Calculated properties

NaCd2InS4 (space group Cm) was studied in MACE-MPA-0 (machine-learned potential), where its energy of formation equals -0.73 eV per atom.
Within PBEsol+SOC, HfMoO4 (space group Cmmm, No. 65) is found to have a density of states within about 0.2 eV of the Fermi level of 0.344 states/eV per atom, a largest spin moment on one atom of 1.693 μB and a largest orbital moment on one atom, in size of 0.095 μB.
Within PET-OMat-S (machine-learned potential), Co5Si (space group P4/mmm, No. 123) is found to have a shear modulus (Hill average) of 90.83 GPa, a Young's modulus (Hill average) of 236.4 GPa, an elastic constant C11 of 307.5 GPa, an elastic constant C12 of 105.9 GPa, an elastic constant C13 of 179.1 GPa and an elastic constant C33 of 243.4 GPa.
Within MS-B86bl, an atomically thin sheet of TaWSe4 (space group Pmma, No. 51) (2 layers) is found to have a density of states within about 0.2 eV of the Fermi level of 0.499 states/eV per atom.